At the GLLB-SC level, ordered Al0.75In0.25P (P-43m) ((001) biaxial strain, ε = +0.5%) shows a hole mass (harmonic mean over directions) of 0.389 m_e.
At the r2SCAN meta-GGA level, Cd2MgSeTe2 (P3m1) ((0001) biaxial strain, ε = +2%) shows a calculated smallest direct gap of 0.947 eV.
At the GGA-PBE level, GeSiN2O (Cc) (+3% biaxial strain in the (001) plane, other dimensions held) shows a calculated smallest direct gap of 3.045 eV.
According to GGA-PBE, V3PdHg8 (P4/mmm) (cell parameters taken from V3PdZn8) has a net moment of 0.09 μB per atom.
At the GGA-PBEsol level, La3Pt2 (R-3) (cell parameters taken from La3Rh2) shows a density of states within about 0.4 eV of the Fermi level of 0.909 states/eV per atom.
At the PET-MAD-S 1.6 (machine-learned potential) level, Ba2Ag2PBi (P-6m2) ((11-20) biaxial strain, ε = +0.75%) shows an energy relative to the unstrained cell of 0.615 meV/atom and a mean in-plane stress, positive in tension of 0.482 GPa.
At the r2SCAN meta-GGA level, Ba3AlAs3 (Cmce) (+4.5% biaxial strain in the (001) plane) shows a calculated smallest direct gap of 0.895 eV.
At the GGA-PBEsol level, Ta2O5 (Cmmm) (remark: doubtful: it includes the strain energy of another functional's geometry) shows an energy of formation of -2.90 eV per atom. When Ta2O5 (phase not stated) is measured, the formation enthalpy is -2047 kJ/mol (298 K).
According to HSE06@PBE, ordered Mg0.5Cd0.5PbO2 (Pm) ([001], [010] shear strain component = +5.4%) has a calculated smallest direct gap of 3.104 eV.
At the GGA-PBE level, VWO4 (Cmmm) (cell parameters taken from NbWO4) shows a density of states within about 0.2 eV of the Fermi level of 0.387 states/eV per atom, a spin polarisation near the Fermi level of 54.44 % and a largest spin moment on one atom of 1.998 μB.
According to GFN1-xTB (tight binding), ordered Al0.5Ga1.5O3 (Cm) ((001) biaxial strain, ε = +0.75%) has an energy relative to the unstrained cell of 0.994 meV/atom and a mean in-plane stress, positive in tension of 1.896 GPa.
At the SevenNet-0 (machine-learned potential) level, VZn3 (Pm-3m) ((001) biaxial strain, ε = -4.5%) shows a lowest optical phonon at the zone centre (negative if imaginary) of 120.2 cm⁻¹.